Calculated properties

CaZnO2 (space group Pnma) by rigid-ion Morse (force field) → isotropic shear modulus μ (Hill approximation) 65.46 GPa, Hill-averaged Young's modulus 166.9 GPa, highest Γ-point phonon frequency of the simulation cell 723.9 cm-1, polycrystalline Poisson's ratio ν (Hill average) 0.275, longitudinal acoustic velocity (polycrystalline average) 6.550 km/s, transverse sound velocity v$_{t}$ of the polycrystalline aggregate 3.649 km/s
NbS$_{6}$Ta$_{5}$ (space group No. 162) by PET-OMat-S (machine-learned potential) → isotropic shear modulus μ (Hill approximation) 105.3 GPa, Hill-averaged Young's modulus 267.0 GPa, highest Γ-point phonon frequency of the simulation cell 394.2 cm-1, ΔE$_{mix}$ vs. P63/mmc NbS and P63/mmc TaS -0.504 meV/atom, polycrystalline Poisson's ratio ν (Hill average) 0.268, longitudinal acoustic velocity (polycrystalline average) 5.576 km/s
Mg2BeHg3Se3Te3 (space group Cm) by PET-MAD-S 1.6 (machine-learned potential) → isotropic shear modulus μ (Hill approximation) 16.74 GPa, Hill-averaged Young's modulus 44.55 GPa, polycrystalline Poisson's ratio ν (Hill average) 0.330, longitudinal acoustic velocity (polycrystalline average) 3.301 km/s, transverse sound velocity v$_{t}$ of the polycrystalline aggregate 1.661 km/s, θ$_{D}$^el 180.2 K
Ti5Cr (space group P-1) by SevenNet-l3i5 (machine-learned potential) → isotropic shear modulus μ (Hill approximation) 21.09 GPa, Hill-averaged Young's modulus 59.69 GPa, polycrystalline Poisson's ratio ν (Hill average) 0.415, longitudinal acoustic velocity (polycrystalline average) 5.402 km/s, transverse sound velocity v$_{t}$ of the polycrystalline aggregate 2.061 km/s, θ$_{D}$^el 274.9 K
O$_{4}$PtSn (space group No. 65) by MACE-MPA-0 (machine-learned potential) → isotropic shear modulus μ (Hill approximation) 71.98 GPa, Hill-averaged Young's modulus 189.8 GPa, polycrystalline Poisson's ratio ν (Hill average) 0.318, longitudinal acoustic velocity (polycrystalline average) 5.578 km/s, transverse sound velocity v$_{t}$ of the polycrystalline aggregate 2.880 km/s, θ$_{D}$^el 418.7 K
Cd$_{2}$SSe$_{2}$TeZn$_{2}$ (space group No. 38) by PET-MAD-S 1.6 (machine-learned potential) → isotropic shear modulus μ (Hill approximation) 20.50 GPa, Hill-averaged Young's modulus 54.36 GPa, highest Γ-point phonon frequency of the simulation cell 264.0 cm-1, ΔE$_{mix}$ vs. Amm2 Cd$_{2}$Zn$_{2}$STe$_{3}$ and Amm2 Cd$_{2}$Zn$_{2}$SSe$_{3}$ 15.23 meV/atom, polycrystalline Poisson's ratio ν (Hill average) 0.326, longitudinal acoustic velocity (polycrystalline average) 3.862 km/s
CoHf$_{2}$IrSi$_{4}$Zr$_{2}$ (space group No. 21) by MACE-MPA-0 (machine-learned potential) → isotropic shear modulus μ (Hill approximation) 61.79 GPa, Hill-averaged Young's modulus 164.8 GPa, polycrystalline Poisson's ratio ν (Hill average) 0.333, longitudinal acoustic velocity (polycrystalline average) 5.243 km/s, transverse sound velocity v$_{t}$ of the polycrystalline aggregate 2.623 km/s, θ$_{D}$^el 342.8 K
Cd4SSeTe2 (space group I-42m) by Stillinger-Weber (force field) → isotropic shear modulus μ (Hill approximation) 25.47 GPa, Hill-averaged Young's modulus 64.98 GPa, C11 74.87 GPa, C12 32.50 GPa, C13 35.71 GPa, C33 77.46 GPa
Li3PS3 (space group R3m) by PBEsol → isotropic shear modulus μ (Hill approximation) 10.62 GPa, Hill-averaged Young's modulus 28.73 GPa, C11 49.44 GPa, C12 19.62 GPa, C13 26.96 GPa
Li$_{2}$NNa (space group No. 119) by WC → isotropic shear modulus μ (Hill approximation) 19.70 GPa, Hill-averaged Young's modulus 49.77 GPa, polycrystalline Poisson's ratio ν (Hill average) 0.263
ordered W$_{0.5}$Mo$_{0.5}$Pt (space group No. 123) by PET-OMAD-S (machine-learned potential) → isotropic shear modulus μ (Hill approximation) 153.5 GPa, Hill-averaged Young's modulus 392.4 GPa, C11 574.3 GPa, C12 131.3 GPa, C13 190.7 GPa, C33 476.9 GPa
ZnGePAs (space group R3m) by PET-OMat-S (machine-learned potential) → isotropic shear modulus μ (Hill approximation) 34.10 GPa, Hill-averaged Young's modulus 85.88 GPa, C11 121.2 GPa, C12 45.99 GPa, C13 23.30 GPa, C33 110.9 GPa
CaLaZnTaO6 (space group Cm) by PBEsol → isotropic shear modulus μ (Hill approximation) 55.05 GPa, Hill-averaged Young's modulus 147.6 GPa, polycrystalline Poisson's ratio ν (Hill average) 0.341, longitudinal acoustic velocity (polycrystalline average) 5.691 km/s, transverse sound velocity v$_{t}$ of the polycrystalline aggregate 2.798 km/s
SSeSnZn (space group No. 10) by PET-OMAD-S (machine-learned potential) → isotropic shear modulus μ (Hill approximation) 21.38 GPa, Hill-averaged Young's modulus 57.87 GPa, highest Γ-point phonon frequency of the simulation cell 212.5 cm-1, polycrystalline Poisson's ratio ν (Hill average) 0.354, longitudinal acoustic velocity (polycrystalline average) 4.002 km/s, transverse sound velocity v$_{t}$ of the polycrystalline aggregate 1.905 km/s
C$_{4}$N$_{2}$Nb$_{3}$Ti$_{3}$ (space group No. 99) by PET-OMAD-S (machine-learned potential) → isotropic shear modulus μ (Hill approximation) 154.4 GPa, Hill-averaged Young's modulus 388.6 GPa, C11 466.2 GPa, C12 215.0 GPa, C13 120.5 GPa, C33 562.5 GPa
NbTa$_{4}$V$_{2}$ (space group No. 65) by PET-OMAD-S (machine-learned potential) → isotropic shear modulus μ (Hill approximation) 53.15 GPa, Hill-averaged Young's modulus 145.0 GPa, highest Γ-point phonon frequency of the simulation cell 306.4 cm-1, ΔE$_{mix}$ vs. P6/mmm Ta$_{4}$V$_{3}$ and P6/mmm Ta$_{4}$Nb$_{3}$ 2.796 meV/atom, polycrystalline Poisson's ratio ν (Hill average) 0.364, longitudinal acoustic velocity (polycrystalline average) 4.340 km/s
HfMo$_{3}$NbTa (space group No. 35) by PET-MAD-S 1.6 (machine-learned potential) → isotropic shear modulus μ (Hill approximation) 59.03 GPa, Hill-averaged Young's modulus 157.2 GPa, polycrystalline Poisson's ratio ν (Hill average) 0.331, longitudinal acoustic velocity (polycrystalline average) 4.438 km/s, transverse sound velocity v$_{t}$ of the polycrystalline aggregate 2.229 km/s, θ$_{D}$^el 288.1 K
LaLiS$_{2}$ (space group No. 164) by PBEsol → isotropic shear modulus μ (Hill approximation) 12.13 GPa, Hill-averaged Young's modulus 32.88 GPa, C11 91.20 GPa, C12 30.40 GPa, C13 6.86 GPa
Fe$_{2}$PbSn (space group No. 44) by SevenNet-l3i5 (machine-learned potential) → isotropic shear modulus μ (Hill approximation) 35.92 GPa, Hill-averaged Young's modulus 94.29 GPa, highest Γ-point phonon frequency of the simulation cell 227.2 cm-1, ΔE$_{mix}$ vs. P6/mmm FeSn and P6/mmm FePb -15.83 meV/atom, polycrystalline Poisson's ratio ν (Hill average) 0.312, longitudinal acoustic velocity (polycrystalline average) 3.749 km/s
V6Nb (space group R-3) by MACE-MPA-0 (machine-learned potential) → isotropic shear modulus μ (Hill approximation) 23.41 GPa, Hill-averaged Young's modulus 67.03 GPa, C11 197.5 GPa, C12 160.3 GPa, C13 144.9 GPa, C33 181.2 GPa
LaPd2Au4 (space group I4/mmm) by PET-MAD-S 1.6 (machine-learned potential) → isotropic shear modulus μ (Hill approximation) 27.24 GPa, Hill-averaged Young's modulus 76.06 GPa, C11 158.6 GPa, C12 130.7 GPa, C13 86.12 GPa, C33 179.4 GPa
Ag2CO3 (space group P21/m), at 4 GPa by PET-OMAD-S (machine-learned potential) → isotropic shear modulus μ (Hill approximation) 23.99 GPa, Hill-averaged Young's modulus 66.58 GPa, polycrystalline Poisson's ratio ν (Hill average) 0.388, longitudinal acoustic velocity (polycrystalline average) 4.436 km/s, transverse sound velocity v$_{t}$ of the polycrystalline aggregate 1.901 km/s, θ$_{D}$^el 283.4 K
CuSb$_{2}$Te$_{2}$Tl$_{3}$ (space group No. 115) by PET-OMAD-S (machine-learned potential) → isotropic shear modulus μ (Hill approximation) 15.05 GPa, Hill-averaged Young's modulus 40.24 GPa, C11 66.57 GPa, C12 22.96 GPa, C13 34.82 GPa, C33 52.26 GPa
V2TaNbC4 (space group P2/m) by PET-OMat-S (machine-learned potential) → isotropic shear modulus μ (Hill approximation) 176.3 GPa, Hill-averaged Young's modulus 437.5 GPa, polycrystalline Poisson's ratio ν (Hill average) 0.241, longitudinal acoustic velocity (polycrystalline average) 7.745 km/s, transverse sound velocity v$_{t}$ of the polycrystalline aggregate 4.526 km/s, θ$_{D}$^el 688.6 K
Au$_{4}$La$_{5}$YZn$_{2}$ (space group No. 107) by MACE-MPA-0 (machine-learned potential) → isotropic shear modulus μ (Hill approximation) 19.71 GPa, Hill-averaged Young's modulus 53.09 GPa, highest Γ-point phonon frequency of the simulation cell 118.9 cm-1, ΔE$_{mix}$ vs. P4/mmm Y$_{3}$Au$_{2}$Zn and P4/mmm La$_{3}$Au$_{2}$Zn 7.180 meV/atom, polycrystalline Poisson's ratio ν (Hill average) 0.346, longitudinal acoustic velocity (polycrystalline average) 3.063 km/s
AgAsN$_{2}$ (space group No. 122) by HSE06 → isotropic shear modulus μ (Hill approximation) 57.01 GPa, Hill-averaged Young's modulus 151.4 GPa, C11 217.7 GPa, C12 103.2 GPa, C13 123.8 GPa, C33 183.8 GPa
Ag$_{2}$HgSbTe$_{4}$ (space group No. 121) by PET-OMAD-S (machine-learned potential) → isotropic shear modulus μ (Hill approximation) 8.87 GPa, Hill-averaged Young's modulus 24.81 GPa, C11 50.14 GPa, C12 36.05 GPa, C13 35.94 GPa, C33 47.21 GPa
Br$_{4}$PbSr (space group No. 123) by PET-OMAD-S (machine-learned potential) → isotropic shear modulus μ (Hill approximation) 11.64 GPa, Hill-averaged Young's modulus 31.28 GPa, C11 47.86 GPa, C12 34.15 GPa, C13 17.65 GPa, C33 64.82 GPa
AgCuLa$_{2}$Pt$_{4}$Zn$_{4}$ (space group No. 10) by SevenNet-0 (machine-learned potential) → isotropic shear modulus μ (Hill approximation) 34.44 GPa, Hill-averaged Young's modulus 94.87 GPa, highest Γ-point phonon frequency of the simulation cell 241.6 cm-1, ΔE$_{mix}$ vs. Cccm LaAgPt$_{2}$Zn$_{2}$ and Cccm LaCuPt$_{2}$Zn$_{2}$ -2.618 meV/atom, polycrystalline Poisson's ratio ν (Hill average) 0.377, longitudinal acoustic velocity (polycrystalline average) 3.950 km/s
Mg2CdNi3Zn2 (space group Immm) by SevenNet-0 (machine-learned potential) → isotropic shear modulus μ (Hill approximation) 22.08 GPa, Hill-averaged Young's modulus 61.74 GPa, polycrystalline Poisson's ratio ν (Hill average) 0.398, longitudinal acoustic velocity (polycrystalline average) 4.386 km/s, transverse sound velocity v$_{t}$ of the polycrystalline aggregate 1.804 km/s, θ$_{D}$^el 250.3 K
CSiSn$_{6}$ (space group No. 156) by PET-OMAD-S (machine-learned potential) → isotropic shear modulus μ (Hill approximation) 14.91 GPa, Hill-averaged Young's modulus 40.88 GPa, C11 71.26 GPa, C12 38.21 GPa, C13 39.00 GPa, C33 106.5 GPa
ScTaO4 (space group I-4m2) by SevenNet-l3i5 (machine-learned potential) → isotropic shear modulus μ (Hill approximation) 51.15 GPa, Hill-averaged Young's modulus 139.7 GPa, polycrystalline Poisson's ratio ν (Hill average) 0.366, longitudinal acoustic velocity (polycrystalline average) 6.385 km/s, transverse sound velocity v$_{t}$ of the polycrystalline aggregate 2.938 km/s, θ$_{D}$^el 413.5 K